Formula; Space group; System; Method; Nearest-neighbour distance dNN of Ce (neighbour: O), charge -2 [Å]; Δr(Ce) from the lattice site, q = -2 [Å]
WO3; P21/c, #14; Ce dopant on a W site (Ce(W)); DD-RSH-CAM; 2.03; 0.13